{"compound": "cubic PtAg3", "space_group": "Pm-3m", "system": "Cu substituting for Pt, sublattice concentration 1/8", "method": "HSE06", "substitution energy [eV]": 0.15}
{"compound": "orthorhombic CuGaSiO4", "space_group": "I212121", "system": "neutral F at an interstitial site, 28-atom cell, μi = μi(pure element)", "method": "LDA", "remark": "doubtful: it includes the strain energy of another functional's geometry", "defect formation enthalpy ΔHf [eV]": -2.59}
{"compound": "orthorhombic SrO4Cl2", "space_group": "Ccce", "system": "sheet, 2 ML", "method": "HSE06+D3", "energy of cleavage [J m-2]": 0.18}
{"compound": "rhombohedral nickel(II) oxide", "space_group": "R-3m", "system": "Sc substituting for Ni, sublattice concentration 1/14", "method": "mBEEF", "remark": "doubtful: the moment doesn't fit the electron count, so bands are partly filled on this k-mesh", "M_tot per cell [Bohr magnetons]": 1.908, "largest local spin magnetic moment μ_spin [Bohr magnetons]": 1.538}
{"compound": "cubic Sr2TaRuO6", "space_group": "Fm-3m", "system": "Bi substituting for Ta, sublattice concentration 1/4", "method": "PET-OMat-S (machine-learned potential)", "substitution energy [eV]": 8.22}
{"compound": "RbZn2BO3Br2", "space_group": "R32", "system": "neutral Br vacancy, 36-atom cell, from the pure elements", "method": "HSE06", "defect formation enthalpy ΔHf [eV]": 3.80}
{"compound": "Sr2Au2Bi", "system": "(110) film, around 14 Å in thickness, indices relative to the ordered structure's axes, outermost Sr exchanged for Ca", "method": "HISS", "computed bandgap energy [eV]": 0.00}
{"compound": "orthorhombic La2PdCu3Sn4", "space_group": "C222", "method": "r2SCAN", "N(E) within ~0.4 eV of EF [states/eV per atom]": 0.421}
{"compound": "monoclinic Cd4TeSe2S", "space_group": "Pm", "method": "r2SCAN", "mean atomic volume [Å^3/atom]": 29.5}
{"compound": "Pb4SnS5", "space_group": "I4/m", "system": "(110) surface, 19.7 Å film", "method": "PBEsol", "electron affinity χ [eV]": 3.73}
{"compound": "monoclinic CuTi2O5", "space_group": "C2/c", "system": "neutral O vacancy (3-fold site), 32-atom host supercell", "method": "HISS", "computed energy gap between occupied and unoccupied states [eV]": 1.400, "M_tot per cell [Bohr magnetons]": 0.000, "largest local spin magnetic moment μ_spin [Bohr magnetons]": 0.799}
{"compound": "(111) cubic Sc6In2O surface", "space_group": "Fm-3m", "system": "20.5 Å thin film", "method": "HSE06", "remark": "doubtful: it includes the strain energy of another functional's geometry", "surface energy per unit area [J m-2]": 1.22}